Simulation summary

According to r²SCAN, MnIr3Zn2 (Cmmm, orthorhombic) has a sizes of spin moments (with spin-orbit coupling, Mn) of 3.34 μB.
According to r²SCAN, PtAuF6 (P-1, triclinic) has a sizes of spin moments (with spin-orbit coupling, Au) of 0.53 μB.